Ru2Al7 (space group P-31m) by PET-OMat-S (machine-learned potential) → bulk modulus 121 GPa
NiZr2Si2 (space group P4/mbm, No. 127) by HSE06 → electronic density of states near the Fermi level (within about 0.2 eV) 0.331 states/eV per atom
CuK2F2Br2 (space group C2/m, No. 12) by HSE06 → lowest zone-centre optic mode frequency (negative when imaginary) -52.87 cm-1
PtSnHfS6 (space group P3m1, No. 156) by optB88-vdW → me* 0.51 m_e
Hf2N2Te (space group Immm, No. 71) by PET-MAD-S 1.6 (machine-learned potential) → bulk modulus 114 GPa
B2 AlFe by PBEsol → enthalpy of formation -0.4 eV atom⁻¹ [observed: formation enthalpy = -51.04 kJ/mol, or -0.26452 eV/atom (298 K)]
InAgCl4 (space group I-4, No. 82), on the lattice of NaInCl4 by G0W0+BSE → lowest direct exciton binding energy 1.127 eV, lowest dipole-allowed exciton energy 3.988 eV, refractive index at 589 nm including excitonic effects 1.696
MoVSi4 (space group C2/m, No. 12), on the lattice of TaMoSi4 by vdW-DF-C09 → electronic density of states near the Fermi level (within about 0.2 eV) 0.380 states/eV per atom